DFT results

DFT-PBEsol gives PbZrBa2O6 (space group Fm-3m) (-1% equibiaxial strain in (001)) (remark: doubtful) an electron effective mass of 0.36 m_e.
GFN1-xTB (tight binding) predicts that MoSSe (space group P-6m2) (remark: doubtful: it relaxed to a cell whose proportions differ from the given one's by over 8%) has an electron effective mass of 0.80 m_e.
DFT (LDA) predicts that Pb3Se2Te (space group Immm) (remark: doubtful) has an electron effective mass of 0.13 m_e.
rSCAN gives a two-dimensional (2D) nanosheet of BiSbSeTe2 an electron effective mass of 0.11 m_e.
DFT-PBEsol predicts that Ti2ZrPb3O9 (space group Cmmm) (at p = 6 GPa) has an electron effective mass of 0.67 m_e.
PBEsol+D3(BJ) predicts that AsI3 (arsenic triiodide) (space group R-3) (+1.6% uniaxial deformation along [1-100], cell otherwise fixed) has an electron effective mass of 0.76 m_e.
DFT-PBE predicts that Mg4S2SeTe (space group Imma) (ordering with Imma symmetry, 62% of pairs unlike) has an electron effective mass of 0.27 m_e.
LAK gives Sn2MgBaO6 (space group P4/mmm) an electron effective mass of 0.24 m_e.
SCAN predicts that HfSi5C6 (space group P3m1) has an electron effective mass of 0.88 m_e.
SCAN gives AlGaIn2O6 (space group P-6m2) (-0.8% [0001] uniaxial strain) an electron effective mass of 0.24 m_e.
rev-vdW-DF2 gives Al8Te2Se3S3 (space group Cm) (-0.75% equibiaxial strain in (100)) an electron effective mass of 0.46 m_e.
DFT (LDA) predicts that GeSiO4 (space group Cmmm) (at p = 3 GPa) has an electron effective mass of 0.37 m_e.
DFT-PBEsol predicts that Al2Ga5InAs8 (space group Cm) has an electron effective mass of 0.04 m_e.
DFT-PBE predicts that Ge3Sc2Se3Te3 (space group C2/m) (+0.8% [001] uniaxial strain) (remark: doubtful: the gap is so narrow that the bands may be inverted) has an electron effective mass of 0.60 m_e.
DFT-PBE gives Al2GaLuS6 (space group R3) an electron effective mass of 0.26 m_e.
DFT-PBEsol predicts that ZnCdS2 (space group P-4m2) (at p = 3 GPa) has an electron effective mass of 0.15 m_e.
revTPSS predicts that Sr2ScNbO6 (space group I4/m) (remark: doubtful) has an electron effective mass of 0.81 m_e.
DFT-PBE gives InScN2 (space group R-3m) (+1.5% [1-100] uniaxial strain) (remark: doubtful) an electron effective mass of 0.71 m_e.
DFT-PBE predicts that SnAl6ZnN8 (space group Pm) (-1.5% [010] uniaxial strain) has an electron effective mass of 0.27 m_e.
DFT-PBE predicts that MnAl2Te4 (space group Fmm2) (-2.4% biaxial strain in the (001) plane, other dimensions held) has an electron effective mass of 0.57 m_e.
DFT-PBE gives In2SrP2 (space group P6_3/mmc) an electron effective mass of 0.07 m_e.
DFT-PBEsol gives Zr3SiO8 (space group P-43m) (+3.6% [110] uniaxial strain) an electron effective mass of 2.56 m_e.
DFT-PBEsol predicts that SnTiCs4Cl12 (space group P4/mmm) (at p = 2 GPa) has an electron effective mass of 2.45 m_e.
DFT-PBE predicts that SnO (tin monoxide) (space group Pmn2_1) has an electron effective mass of 0.33 m_e.
SCAN gives CdSnO2 (space group P4/nmm) an electron effective mass of 0.51 m_e.
rev-vdW-DF2 predicts that SrZrO3 (strontium zirconate) (space group Pnma) has an electron effective mass of 0.68 m_e.
DFT-PBE gives Mg2CdHg2Te5 (space group I-4m2) (+1.5% biaxial strain in the (110) plane) an electron effective mass of 0.07 m_e.
DFT-PBE predicts that In2PbO4 (space group Cc) (remark: doubtful) has an electron effective mass of 0.95 m_e.
DFT-PBEsol gives Ga3InO6 (space group Cm) an electron effective mass of 0.17 m_e.
SCAN gives NiPt3Ti4Ge4 (space group R3m) an electron effective mass of 2.29 m_e.
DFT-PBEsol predicts that a two-dimensional (2D) nanosheet of InYTe2Cl2 has an electron effective mass of 0.78 m_e.
rev-vdW-DF2 predicts that InScYN3 (space group I4mm) (-1% equibiaxial strain in (100)) (remark: doubtful) has an electron effective mass of 0.29 m_e.